First-principles data

Sb2SnTe4 (space group R-3m); rev-vdW-DF2; ΔEf: -0.2 eV/atom; vs experiment: formation enthalpy -143.6 kJ/mol (298 K, EMF measurements)
FH2La (space group P6/mmm), O_H, 12.5% O substitution; DFT-PBEsol (remark: doubtful); total spin moment ms of the cell: 0.125 μB; largest atomic spin magnetic moment: 0.023 μB
SnGeSSe3 (space group P3m1), neutral S-on-Sn antisite, 24-atom cell, from the pure elements; DFT-r2SCAN (remark: doubtful: it includes the strain energy of another functional's geometry); energy of formation: 2.8 eV
luzonite-type As4GaIn3 (space group P-43m); DFT-r2SCAN; unit-cell edge length a: 5.998 Å; density: 5.494 g/cc; mean NN distance: 2.544 Å; average distance d_avg from In to the 4 nearest atoms: 2.635 Å
HfTi3S7O (space group Amm2); WC; ΔEf: -1.6 eV/atom
Fe3Ni2 (space group C2/m), (100) surface plane, film 5.7 angstroms in thickness; MACE-MPA-0 (machine-learned potential); surface formation energy: 2.1 J/m^2
AlGa3N2P2 (space group Cm), (010) surface plane, film 5.3 angstroms in thickness; HSE06@PBE; computed minimum direct band gap: 1.915 eV
GeSn2N4 (space group Pm); DFT-PBE (remark: doubtful: it includes the strain energy of another functional's geometry); ΔEf: 0.3 eV/atom
Hf2ZrS4Se2 (space group C2/m); PBE+D3(BJ); atomic volume: 23 Å^3/atom
Al4AsP3 (space group Cm), (010) surface plane, film 5.9 angstroms in thickness; DFT-PBE; electron affinity: 5.2 eV
PbSnSe2 (space group P4/nmm), (100) surface, 6.5 Å film; DFT-PBEsol (remark: doubtful: it includes the strain energy of another functional's geometry); surface formation energy: 0.5 J/m^2
CuZr2 (space group C2/m), (110) surface, 9.0 Å film; DFT-PBEsol; mean NN distance: 2.618 Å; slab thickness between the outermost nuclei: 8.019 Å; separation of the closest pair of atoms: 2.457 Å
GeLi2N2O2Sn (space group Pc); PBE+D3; electron band mass: 0.34 mₑ
As4CdMgSi2 (space group I-4); DFT-PBEsol (remark: doubtful); average electronic part of the relative permittivity: 11.79; polarization-averaged long-wavelength refractive index: 3.434
MgCoF4 (space group Cmmm); PBEsol+U; largest atomic spin magnetic moment: 2.729 μB
β-ClCu, (11-20) surface plane, film 5.7 angstroms in thickness; DFT-PBE; surface formation energy: -0.1 J/m^2
GaLuO3 (space group Cm); DFT-r2SCAN (remark: doubtful); directionally averaged hole effective mass (harmonic mean): 1.252 mₑ
AsFe2S2Sb (space group P-1); MACE-MPA-0 (machine-learned potential); bulk modulus: 126 GPa
HfO2 (space group Pca21), (100) surface, 7.9 Å film; DFT-PBE; mean NN distance: 2.001 Å; slab thickness between the outermost nuclei: 7.385 Å; separation of the closest pair of atoms: 1.966 Å
zincblende GaSb (space group F-43m), Pb_Ga, 1 of 16 replaced; DFT (LDA) (remark: doubtful: it includes the strain energy of another functional's geometry); substitution energy E_sub: 0.9 eV
cubic CdS (space group F-43m); PBE0@PBE; computed minimum direct band gap: 2.638 eV; vs experiment: band gap 2.42 eV (sphalerite, 298 K)
HfO4Ti (space group P-42_1m), (100) surface plane, film 9.3 angstroms in thickness; DFT-PBE; electron affinity: 4.6 eV
CrCuSe2 (space group R3m); DFT (LDA); density of states within about 0.4 eV of the Fermi energy: 0.244 states/eV per atom; spin polarization ratio near the Fermi energy: 70.81 %; largest atomic spin magnetic moment: 2.977 μB
CuInY2 (space group P4/mmm); rVV10; bulk modulus: 65 GPa